ScInN2 (R-3m), at 12 GPa by GGA-PBEsol => hole mass (harmonic mean over directions) 0.391 m_e
monoclinic Zr$_{3}$Si$_{3}$N$_{8}$ (Pm, No. 6) by GGA-PBEsol (remark: doubtful) => hole mass (harmonic mean over directions) 1.462 m_e
monoclinic Al$_{2}$AsSb (Cm, No. 8) by GGA-PBEsol => hole mass (harmonic mean over directions) 0.204 m_e
GeHfO4 (P-3m1), P3m1 order with 38% unlike pairs by r²SCAN => hole mass (harmonic mean over directions) 1.562 m_e, energy relative to the P-6m2 order 66.84 meV/atom
tetragonal Na$_{2}$HgI$_{4}$ (I$\bar{4}$, No. 82) by r²SCAN => hole mass (harmonic mean over directions) 0.989 m_e
cubic perovskite CaHfO$_{3}$ by GGA-PBE (remark: doubtful) => hole mass (harmonic mean over directions) 1.269 m_e
tetragonal Mg$_{2}$CdHg$_{2}$Te$_{5}$ (I$\bar{4}$m2, No. 119), biaxially strained by -1.5% in the (110) plane by GGA-PBE => hole mass (harmonic mean over directions) 0.174 m_e
4H-Si (P63/mmc) by GGA-PBE => hole mass (harmonic mean over directions) 0.282 m_e [observed: Si (Fd-3m): hole mass 0.49 m_e (300 K)]
orthorhombic Pb$_{2}$ZrTiO$_{6}$ (Amm2, No. 38), +1% [100] uniaxial strain by DFT-LDA => hole mass (harmonic mean over directions) 0.526 m_e, energy relative to the unstrained cell 0.705 meV/atom, uniaxial stress, positive in tension 1.804 GPa
tausonite (SrTiO$_{3}$), +1% [001] uniaxial strain by r²SCAN (remark: doubtful) => hole mass (harmonic mean over directions) 1.164 m_e
Cd₆SeSTe₄ (P3, no. 143) by r²SCAN => hole mass (harmonic mean over directions) 0.253 m_e
monoclinic GeSi$_{7}$ (Cm, No. 8), at the lattice parameters of SnSi$_{7}$ by GGA-PBEsol => hole mass (harmonic mean over directions) 0.188 m_e
monoclinic GeSi$_{3}$O$_{8}$ (C2, No. 5), biaxially strained by +0.5% in the (001) plane by GGA-PBE (remark: doubtful) => hole mass (harmonic mean over directions) 2.401 m_e
rhombohedral PbCdS$_{2}$ (R3m, No. 160), 4 GPa by GGA-PBE => hole mass (harmonic mean over directions) 0.794 m_e
CsCl-type CsAu (Pm-3m), at 4 GPa by GGA-PBEsol => hole mass (harmonic mean over directions) 0.061 m_e
trigonal HfZrGeO$_{6}$ (P3m1, No. 156) by GGA-PBE => hole mass (harmonic mean over directions) 0.995 m_e
orthorhombic Sr$_{2}$OI$_{2}$ (Cmmm, No. 65) by GGA-PBE (remark: doubtful) => hole mass (harmonic mean over directions) 0.561 m_e
monoclinic Ge$_{4}$SSe$_{7}$ (C2, No. 5), biaxially strained by +1% in the (010) plane by GGA-PBE (remark: doubtful) => hole mass (harmonic mean over directions) 0.544 m_e
trigonal TiPI (P3m1, No. 156) by vdW-DF2 => hole mass (harmonic mean over directions) 0.538 m_e, shear modulus (Hill average) 15.53 GPa, Young's modulus (Hill average) 39.40 GPa, elastic constant C11 86.75 GPa, elastic constant C12 23.27 GPa
trigonal YScAlN$_{3}$ (P3m1, No. 156) by r2SCAN+D3(BJ) => hole mass (harmonic mean over directions) 0.435 m_e, shear modulus (Hill average) 127.0 GPa, Young's modulus (Hill average) 317.0 GPa, elastic constant C11 383.5 GPa, elastic constant C12 138.7 GPa
orthorhombic B$_{2}$NP (Amm2, No. 38) by r2SCAN+D3(BJ) (remark: doubtful) => hole mass (harmonic mean over directions) 0.450 m_e
Sn2SiGeO8 (Pmmm), +1% biaxial strain in the (001) plane by GGA-PBEsol => hole mass (harmonic mean over directions) 1.663 m_e, energy relative to the unstrained cell 3.631 meV/atom, mean in-plane stress, positive in tension 5.694 GPa
tetragonal CdZn$_{4}$Se$_{5}$ (I$\bar{4}$m2, No. 119), biaxially strained by +2.4% in the (001) plane by DFT-LDA => hole mass (harmonic mean over directions) 0.187 m_e, energy relative to the unstrained cell 5.941 meV/atom, mean in-plane stress, positive in tension 1.695 GPa
InSc3O6 (Pm), at 4 GPa by rev-vdW-DF2 (remark: doubtful) => hole mass (harmonic mean over directions) 1.366 m_e
monoclinic Ag$_{2}$Al$_{2}$SeS$_{3}$ (C2, No. 5) by GGA-PBEsol => hole mass (harmonic mean over directions) 0.550 m_e
GaTe, 2D form by PBE+D4 => hole mass (harmonic mean over directions) 2.211 m_e
monoclinic HfGe$_{2}$TiO$_{8}$ (C2/m, No. 12), biaxially strained by -1% in the (010) plane by GGA-PBEsol => hole mass (harmonic mean over directions) 1.669 m_e, energy relative to the unstrained cell 2.834 meV/atom, mean in-plane stress, positive in tension -4.055 GPa
hexagonal SiO$_{2}$ (P6$_{4}$22, No. 181), biaxially strained by +4.5% in the (0001) plane, cell otherwise fixed by MS2 (remark: doubtful) => hole mass (harmonic mean over directions) 2.782 m_e
CaIn2Se4 (Aem2) by GGA-PBEsol (remark: doubtful) => hole mass (harmonic mean over directions) 0.916 m_e
Cd3Mg4O7 (Imm2) by DFT-LDA => hole mass (harmonic mean over directions) 1.316 m_e
rhombohedral PbCdSe$_{2}$ (R3m, No. 160) by PBEsol+D3(BJ) => hole mass (harmonic mean over directions) 0.562 m_e
rhombohedral Li$_{8}$TiO$_{6}$ (R$\bar{3}$, No. 148) by GGA-PBE => hole mass (harmonic mean over directions) 1.227 m_e